Calculated properties

hexagonal BN, defect pair of antisite B on the N sublattice and a Mg-on-B substitution, at the measured lattice, charge +1, atom: B with 2 N at 1.45 to 1.46 Å, 1.5 Å from the defect by PBEsol ΔSCF on r²SCAN geometries (remark: such values missed their lab check, which had only other elements) → B 1s core-electron binding energy shift (ΔCEBE) relative to the pristine lattice -0.15 eV
hydroxylated wurtzite ZnO(0001), with 5.6 bridging OH per nm², B atom (in B2H6; bonded to 4 H) of reacted B2H6 (rearranged), coverage 0.92 per nm² by r²SCAN ΔSCF on r²SCAN+rVV10 geometries (remark: not checked against measurements; the slab has an unscreened polarization field; other products may be lower) → ΔE_B(B 1s) relative to B coordinated by 4 H and one B in B2H6 gas -4.83 eV, initial-state B 1s CLS vs. B with 4 H and one B as nearest neighbors in B2H6 vapor -2.72 eV, core-hole screening contribution to the B 1s binding energy shift with respect to B bound to 4 H and another B in gaseous B2H6 -2.11 eV
bare C54-TiSi2(001), B atom (bonded to 3 C, and to Si of the surface) of intact adsorbed BMe3, coverage 0.64 per nm² by RPBE ΔSCF on r²SCAN+rVV10 geometries (remark: not checked against measurements; the thin slab distorts; the surface is metastable, as it has a lower form; a bond of the surface opens) → core-level B 1s binding-energy shift (relative to B bonded to 3 C in gaseous BMe3, after adding the adsorbate-free surface's work function) -3.74 eV
clean Cu2O(111) surface, B atom (in B2H6; bonded to 3 H, and to O of the surface) of reacted B2H6 (rearranged), 0.81 nm⁻² coverage by r²SCAN ΔSCF on r²SCAN+rVV10 geometries (remark: not checked against measurements; another termination may be more stable; the surface is metastable, as it has a lower form; includes a rearrangement of the slab; other products may be lower; less sure, as electrons probably drifted into a level that the hole pulls down) → ΔE_B(B 1s) relative to B coordinated by 4 H and one B in B2H6 gas -1.73 eV, core-hole screening contribution to the B 1s binding energy shift with respect to B bound to 4 H and another B in gaseous B2H6 -2.20 eV
bare β-Si3N4(0001), B atom (in B2H5; bonded to 3 H and B, and to N of the surface; B-B 1.85 Å, B-surface N 1.54 Å) of reacted B2H6 (split into B2H5 (on N and Si) and H (on Si)), coverage 0.67 per nm² by HSE06 ΔSCF on r²SCAN+rVV10 geometries (remark: not checked against measurements; the surface is metastable, as it has a lower form; other products may be lower) → ΔE_B(B 1s) relative to B coordinated by 4 H and one B in B2H6 gas -0.15 eV
bare TiN(100), B atom (bonded to 3 H, and to N and 2 Ti of the surface) of intact adsorbed BH3, coverage 0.86 per nm² by RPBE ΔSCF on r²SCAN+rVV10 geometries (remark: not checked against measurements) → B 1s BE shift from B with 3 bonded H neighbors in BH3 vapor (WF of the adsorbate-free surface added) -5.32 eV